Computed values

We ran PBEsol on Zn2SSe (P3m1) (-0.5% biaxial strain in the (0001) plane) and found that its E(ε) − E(0) is 0.562 meV per atom and its average in-plane stress (σxx + σyy)/2 (tensile > 0) is -0.707 GPa. We ran rev-vdW-DF2 on trigonal selenium (No. 152) (ε_biax = -1% in the (10-10) plane) and found that its E(ε) − E(0) is 1.005 meV per atom and its average in-plane stress (σxx + σyy)/2 (tensile > 0) is -0.601 GPa. When orthorhombic Cu2SiS3 (No. 36) (ε_biax = +1.5% in the (010) plane) is calculated with PET-OMat-S (machine-learned potential), the E(ε) − E(0) is 3.471 meV per atom and the average in-plane stress (σxx + σyy)/2 (tensile > 0) is 2.059 GPa. When Heusler HfCo2Ga (uniaxially strained by -3% along [111]) is calculated with HSE06 (remark: doubtful), the E(ε) − E(0) is 10.13 meV per atom and the uniaxial normal stress (compression negative) is -7.400 GPa. We ran r2SCAN+SOC on tetragonal Al4NP2Sb (No. 115) (ε_biax = -0.8% in the (110) plane) and found that its E(ε) − E(0) is 1.210 meV per atom and its average in-plane stress (σxx + σyy)/2 (tensile > 0) is -1.285 GPa. We ran SevenNet-l3i5 (machine-learned potential) on kesterite-type CZTS (uniaxially strained by +3% along [001]) and found that its E(ε) − E(0) is 2.265 meV per atom and its uniaxial normal stress (compression negative) is 1.221 GPa. When α-cristobalite GeO2 (P41212) (-1.5% biaxial strain in the (100) plane) is calculated with r2SCAN, the E(ε) − E(0) is 1.135 meV per atom and the average in-plane stress (σxx + σyy)/2 (tensile > 0) is -0.843 GPa. When La2Zn2PSbO2 (P4mm) (+3% uniaxial strain along [100], other dimensions held) is calculated with GAM, the E(ε) − E(0) is 5.938 meV per atom and the uniaxial normal stress (compression negative) is 3.494 GPa. We ran r2SCAN+D3(BJ) on trigonal HfSSe (No. 156) (ε_biax = +1% in the (0001) plane) and found that its E(ε) − E(0) is 2.358 meV per atom and its average in-plane stress (σxx + σyy)/2 (tensile > 0) is 1.563 GPa. When monoclinic CdZn2SSe2 (No. 8) (uniaxial ε_[100] = +3%, ε⊥ = 0) is calculated with rev-vdW-DF2, the E(ε) − E(0) is 7.847 meV per atom and the uniaxial normal stress (compression negative) is 2.946 GPa. We ran r2SCAN+D4 on cubic copper(I) tetracyanoborate (CuBC4N4) (No. 215) (uniaxially strained by -3% along [001]) and found that its E(ε) − E(0) is 0.500 meV per atom and its uniaxial normal stress (compression negative) is -0.332 GPa. When CdI2-type hafnium diselenide (uniaxially strained by -0.8% along [1-100]) is calculated with PET-MAD-S 1.6+D3(BJ) (machine-learned potential), the E(ε) − E(0) is 0.591 meV per atom and the uniaxial normal stress (compression negative) is -0.931 GPa. We ran SevenNet-0 (machine-learned potential) on monoclinic Pb2Cd2S3Te (No. 6) (uniaxially strained by +3% along [010]) and found that its E(ε) − E(0) is 1.673 meV per atom and its uniaxial normal stress (compression negative) is 0.591 GPa. When tetragonal indium aluminum phosphide (InAl2P3) (No. 119) (ε_biax = +2% in the (001) plane) is calculated with MS-B86bl, the E(ε) − E(0) is 6.481 meV per atom and the average in-plane stress (σxx + σyy)/2 (tensile > 0) is 2.308 GPa. When monoclinic sodium lithium strontium oxide (Na3LiSr2O4) (No. 8) (ε_biax = +2% in the (100) plane) is calculated with r2SCAN, the E(ε) − E(0) is 4.483 meV per atom and the average in-plane stress (σxx + σyy)/2 (tensile > 0) is 2.383 GPa. When monoclinic AlB3N4 (No. 6) (uniaxial ε_[001] = -1.5%, ε⊥ = 0) is calculated with rev-vdW-DF2, the E(ε) − E(0) is 2.029 meV per atom and the uniaxial normal stress (compression negative) is -5.628 GPa.